Compound  Symmetry  System  experiment  Theory  Remark  Result
Th2SiGeO8  I-4m2  -  -  r2SCAN+D3(BJ)  -  effective mass of electrons 0.74 m_e
In (indium)  I4/mmm  (001) surface plane, 6.8 Å thick layer  In (I4/mmm): mean surface energy = 0.63 J/m² (generally measured just below the melting point)  PET-OMat-S (machine-learned potential)  -  surface energy 0.3 J/m^2
GaAlTa3Sc3N2  Amm2  -  -  DFT (LDA)  -  N(E) within ~0.4 eV of E_F 0.540 states/eV per atom
ZnHgS2  P3m1  -  -  PET-MAD-S 1.6 (machine-learned potential)  -  modulus of rigidity (Hill average) 20.14 GPa; aggregate Young's modulus Y (VRH) 54.58 GPa; second-order elastic constant C11 85.34 GPa; second-order elastic constant C12 48.03 GPa; second-order elastic constant C13 45.22 GPa; second-order elastic constant C33 121.2 GPa
Zn2Cd4S5Se  P1  -  -  rev-vdW-DF2  -  calculated maximum gap around the Fermi energy 0.970 eV; calculated electronic gap between occupied and empty levels 0.970 eV
CdZn5O6  R3  neutral O vacancy (site 3 of 4), 24-atom cell  -  DFT-PBEsol  -  mean radial shift ⟨Δr⟩ of the defect's first neighbours (negative if inward) -0.181 Å; maximum host-atom displacement Δr_max 0.304 Å
C14 YMg2  -  -  a = 6.038 Å (MgZn2 type)  DFT-PBEsol  -  lattice constant a 6.005 Å; unit-cell parameter c 9.736 Å
WMoS2Se2  Pm  sheet, 2 layers  -  PBE+D3(BJ)  -  ionization potential (IP) 5.1 eV
rock-salt zirconium carbide  -  -  -  DFT-PBE  -  N(E) within ~0.4 eV of E_F 0.156 states/eV per atom
VCsBr3  P63/mmc  -  -  SCAN  not the ground state  total magnetic moment per atom 0.6 μB/atom
C14 Os2Y  P63/mmc  La substituting for Y, 1 in every 12 substituted  -  DFT-PBEsol  -  lattice constant a 5.258 Å; unit-cell parameter c 8.834 Å; ⟨d⟩ from the doped site to its 16 NNs 3.173 Å; ΔV/V (per-atom volumes) 0.600 %
SnSi3CGe3  Pmm2  neutral Sn-on-Si antisite defect (next to 2 C), 32-atom supercell  -  DFT-r2SCAN  doubtful: a label or description may not fit the structure that was computed  mean radial shift ⟨Δr⟩ of the defect's first neighbours (negative if inward) 0.296 Å
Ga3As2Sb (010)  Imm2  18.5 Å thick layer  -  DFT-PBEsol  -  electron affinity (EA) 4.1 eV
SnAgAu2 (11-20)  P-6m2  8.3 Å thick layer  -  DFT (LDA)  -  electron work function 4.6 eV
Ru (ruthenium)  -  (111)-cut slab, roughly 11 Å in thickness, outermost Ru sites occupied by Ir  -  DFT-PBEsol  -  N(E) within ~0.2 eV of E_F 1.114 states/eV per atom
GeSiO4 (001)  P21  21.1 Å thick layer  -  DFT (LDA)  -  ionization potential (IP) 8.2 eV
HfCe3O8  Pm-3m  -  -  DFT-PBE  -  enthalpy of formation -3.4 eV atom⁻¹
Sn3SiGe4  P3m1  Sb substituting for Si, 1 in 4  -  HSEsol  doubtful  cell spin magnetic moment 0.001 μB; largest local spin magnetic moment μ_spin 0.000 μB
L21 SnFeRu2 (110)  -  8.7 Å thick layer  -  WC  -  N(E) within ~0.2 eV of E_F 1.038 states/eV per atom; spin polarization near E_F 25.42 %; largest local spin magnetic moment μ_spin 2.857 μB
Al4CuRu (100)  P21/m  4.1 Å thick layer  -  DFT-PBEsol  -  mean distance to the closest neighbouring atom 2.444 Å; film thickness (nucleus to nucleus) 2.167 Å; closest atom–atom distance 2.404 Å
HfS2 (hafnium disulfide)  -  neutral missing Hf atom in a sheet, 36-atom supercell  -  DFT-PBEsol  -  out-of-plane distance between the outermost atoms 2.924 Å; mean radial shift ⟨Δr⟩ of the defect's first neighbours (negative if inward) -0.093 Å; maximum host-atom displacement Δr_max 0.114 Å
AuCu3-type Pd3La  -  -  -  DFT-r2SCAN  -  mean magnitude of the group velocity on the Fermi surface 7.943 10⁵ m/s
fcc platinum (111)  -  11.4 Å thick layer  -  DFT-PBEsol  -  mean distance to the closest neighbouring atom 2.758 Å; film thickness (nucleus to nucleus) 9.029 Å; closest atom–atom distance 2.751 Å
HgGaAlO4  R3m  -  -  DFT-PBEsol  -  enthalpy of formation -1.7 eV atom⁻¹
CuSn4  Ccce  (110) surface, 5.7 Å film  -  DFT-PBE  -  electron work function 4.2 eV
NiPdGeSi  P21  Pt substituting for Ni, 1 in every 8 substituted  -  DFT-PBEsol  -  substitution energy E_sub -0.1 eV
molybdomenite (lead selenite)  -  two-dimensional structure, 3-layer stack  -  r2SCAN+rVV10  -  ionization potential (IP) 6.0 eV
AlAs (aluminum arsenide)  -  (110)-cut slab, roughly 8 Å in thickness, outermost As sites occupied by P  -  DFT-PBEsol  -  electron affinity (EA) 4.4 eV
SnNi3 (0001)  P63/mmc  6.3 Å thick layer  -  WC  doubtful: it includes the strain energy of another functional's geometry  surface energy 1.6 J/m^2
Sr2SeS  P4/mmm  -  -  DFT-PBE  -  maximum phonon frequency at Γ (simulation cell) 177.6 cm⁻¹; mixing enthalpy with respect to Fm-3m SrS and Fm-3m SrSe 14.32 meV atom⁻¹
MoSiC2  R3m  B substituting for C (3-fold site), 1 in every 14 substituted  -  DFT-PBE  doubtful: the average over energy may be far from the value at the Fermi level itself, and can even change the other way  N(E) within ~0.4 eV of E_F 0.468 states/eV per atom
NbTaTe4Se4  P2  -  -  DFT-HSE06  -  calculated band gap 0.0 eV